First-principles data

At the BLYP level, a neutral Ti-on-Ni antisite (site 1 of 4) in Ti3MoNi4Si4 (space group Pm) (24-atom cell) shows a mean density of states in a window of roughly ±0.4 eV centred on E_F of 0.670 states/eV per atom.

At the optB88-vdW level, a 2D sheet of Al3 B5 N5 P3 (space group Cm) (2-layer-thick film) (remark: doubtful: the cell may not be fully relaxed) shows a calculated minimum vertical band gap of 2.043 eV.